compound  space group  functional  shear modulus [GPa]  Young's modulus [GPa]  measured
natroxalate (Na2C2O4)  -  r2SCAN  20  52  -
LaZrTa3O11 (lanthanum zirconium tantalum oxide)  C2  r2SCAN  65  172  -
CsSbS2  P21/c  r2SCAN+rVV10  10  25  -
CrSi  P213  PBEsol  135  336  Young's modulus = 269.78 GPa